At the HISS level, C10H6B2F4N4 in C2/m, No. 12 shows a calculated band gap of 5.40 eV.
According to HSEsol, ZrFePd2 in I4/mmm has a calculated band gap of 0.00 eV.
According to LC-ωPBE, YF3 (yttrium fluoride) in P63/mmc, No. 194 has a calculated band gap of 15.81 eV.
According to PBEsol+DMFT, intermetallic Hf2Ru in I4/mmm, No. 139 has a calculated band gap of 0.00 eV.
According to r2SCAN, ZrCu3S4 (zirconium copper sulfide) in P-43m, No. 215 (lattice parameters set to ZrAg3S4 values) has a calculated band gap of 0.00 eV.
According to optB88-vdW, BaSe2Mo2O11 in Cmc21, No. 36 has a calculated band gap of 2.25 eV.
At the PBEsol level, PdNi2AsTe in P21/m, No. 11 shows a calculated band gap of 0.00 eV.
According to HSE06, SrAg2S2 (strontium silver sulfide) in I4/mmm, No. 139 has a calculated band gap of 1.55 eV.
At the optB88-vdW level, Mg3N2 in P-3m1 (+1.5% biaxial strain in the (11-20) plane) shows a calculated band gap of 1.53 eV. In experiments on unstrained Mg3N2 (anti-bixbyite, Ia-3), the band gap is 2.8 eV.
At the rVV10 level, C2As2O6S2 in C2/c, No. 15 (under 6 GPa) shows a calculated band gap of 1.47 eV.
At the HSEsol level, Ba2Pt3CuSn4 in P-4m2 shows a calculated band gap of 0.00 eV.
According to HSE06, NbMo4PtAl2 in Pm has a calculated band gap of 0.00 eV.
At the r2SCANh level, SrTe3 (strontium telluride) in P-421m, No. 113 (under 1 GPa) shows a calculated band gap of 1.25 eV.
According to HSE06, δ-MoN in P63mc, No. 186 has a calculated band gap of 0.00 eV. As measured, MoN (P63mc) has a band gap of 0 eV (hexagonal, ordered, a metal, no gap).
At the HSEsol level, FeCuS3 (iron copper sulfide) in R-3, No. 148 shows a calculated band gap of 0.00 eV.
According to HSE06, Zr2Ru3Ni in R-3m has a calculated band gap of 0.00 eV.